Calculated properties

| Compound | System | Method | Remark | Result |
|---|---|---|---|---|
| protonolysis reaction Mo(NH2)2Cl2(g) + NH3(g) → Mo(NH2)3Cl(g) + HCl(g) | - | r²SCAN-D4//ωB97X-D3(BJ) | the same calculation in ωB97M-V missed its lab check on transition metals' reaction enthalpies | 298 K reaction enthalpy 76.6 kJ/mol |
| β-Si3N4(0001) (NH2: 6.0 nm⁻², NH: 6.0 nm⁻²) | band of the bend of NH bonded to two Si (mixed with the antisymmetric Si-N stretch of NH bonded to two Si; one mode per cell) at the reacting site after the step N-H* + Hf(OMe)4 → N-Hf(OMe)3* + MeOH, slab model with a cell area of 1.5 nm² | r²SCAN+rVV10 | such values missed their lab check in r2SCAN+rVV10; the product may have lower forms | harmonic frequency 1163 cm-1; harmonic wavenumber ν̃ of the deuterated analogue (D instead of H) 1002 cm-1 |
| transition state of the gas-phase ligand exchange NiH(tmeda)Cl + BH3 → NiH2(tmeda) + BH2Cl | singlet path; tmeda: tetramethylethylenediamine | ωB97X-D3(BJ) | - | r(B–Cl) for the bond being formed 2.93 Å; Mayer bond order (MBO) of the B–Cl bond being formed 0.15 |
| Re at the coincidence interface of Mo(110) with Ti(0001) | one solute atom per 1.05 nm², matched at 15:14 surface cells, rotated by 0.4°, Ti strained by 1.4% and -0.6% | DFT-r2SCAN | not checked against measurements; an idealized interface, with no sites tried inside the Ti; the partner has distorted; a lower, rearranged form isn't counted; may depend strongly on the coverage; the host has moments that may be an artifact | energy of segregation to the free titanium fracture surface from substitutional solution in bulk molybdenum (negative when exothermic) 0.77 eV |
| gas-phase dissociation SeMe(SMe)⁺ → SeMe + SMe⁺ (rearranged) | - | ωB97M-V//ωB97X-D3(BJ) | not checked against measurements | energy of dissociation at 0 K 2.32 eV |
| orthorhombic (Pca2_1) Hf0.5Zr0.5O2(001) ferroelectric capacitor with W(110) electrodes at zero bias | film 8 cation planes thick, ordered alloying, bcc W at the film's in-plane lattice constant, sharp monodomain, cubic fluorite reference for P, Ta monolayer substituting the top electrode's film-side first plane, polarization pointing from the bottom interface toward the top | PBEsol with a finer k-mesh on r²SCAN+rVV10 geometries | the same calculation in HSE06 missed its lab check | n-type Schottky barrier with polarisation pointing away from the interface 1.28 eV; electron Schottky barrier height with polarization pointing toward the interface 1.21 eV; Schottky barrier for holes Φ_Bp (P away from the contact) 2.76 eV; Schottky barrier for holes Φ_Bp (P toward the contact) 2.83 eV |
| amorphous In-Ga-Zn oxide (In:Ga:Zn = 3:2:1) | O atom (bonded to 1 In, 1 Ga and 1 Zn; 2.74 Å from the defect) at an O vacancy with one H 3.5 Å away (charge -1; as H on metal; the missing O was bonded to 1 Ga and 3 Zn; the metals nearest to the vacant site are Zn at 1.5 Å, Ga at 1.7 Å, Zn at 2.0 Å, In at 3.3 Å and Ga at 3.5 Å) | DFT-r2SCAN | not checked against measurements; a learned potential made the glass; metals trap two of the electrons, and in HSE06 such forms are almost never as stable as charge +1; without the cell's charged background, about 0.2 eV higher per unit of positive charge; with the core hole its sign may differ | initial-state O 1s core-level binding energy shift relative to the O average in the defect-free film -0.25 eV; defect-induced initial-state shift in the O 1s binding energy of the same atom -0.15 eV |
| amorphous SiO2 with one OH group to six Si (modelled as Si36O75H6) | reaction Si-OH + H2S → Si-SH + H2O of one molecule with one Si-OH bond, at one 1.61 Å bond picked as typical, with the attacked Si bonded to 4 O, and the leaving O to 1 H and 1 Si at an angle of 120° to the bond | PBE0-D3(BJ) on r²SCAN+rVV10 geometries | not checked against measurements; the glass is a bond-switching model | encounter complex energy relative to the infinitely separated molecule and glass -0.49 eV |
| bare Pt(111) slab | Cl atom (bonded to 3 Pt of the surface) of the adsorbed product of the step TaCl5 → TaCl4* + Cl*, coverage = 0.94/nm2 | r²SCAN on r²SCAN+rVV10 geometries | the program warned about the relaxation's electronic state; the product may have lower forms | ground-state Bader charge of Cl -0.30 e; net Bader charge of the core-ionized chlorine atom, core-hole charge included 0.04 e; increase in the adsorbate's Bader electron population with the core hole (an overestimate of the charge transfer) 0.71 |
| bare Co(0001) | surface Co atom (bonded to 9 Co, and to Cl and Ti of the adsorbate; 0.2 Å above the adsorbate-free surface's top heavy atom) beside the adsorbed product of the step TiCl4 → TiCl3* + Cl*, coverage 1.19 per nm² | PBEsol ΔSCF on r²SCAN+rVV10 geometries | its lab check passed, but had no case like this; the product may have lower forms; about the mean of a spin-split line | Co 2p3/2 relative binding energy (substrate line set to zero) -0.19 eV |
| isolated Mg adatom on Al(111) | unreacted adsorbed state | RPBE | the same calculation in r2SCAN+rVV10 missed its lab check | −E_ads, relative to the free atom (positive for stable adsorption) 0.81 eV |
| hydroxylated monoclinic ZrO2(-111) surface (4.5 bridging OH/nm²) | C atom (in C12H29N3Ta; bonded to N and 3 C) of the adsorbed product of the step O-H* + Ta(NtBu)(NEt2)3 → O-Ta(NtBu)(NEt2)2* + HNEt2, coverage = 0.75/nm2 | r²SCAN+rVV10 | the product may have lower forms | bonded C–N distance 1.49 Å; smallest bonded C–C distance 1.53 Å; largest bond length d(C–C) 1.54 Å; height z (z = 0 at the top heavy atom of the adsorbate-free surface) 2.1 Å |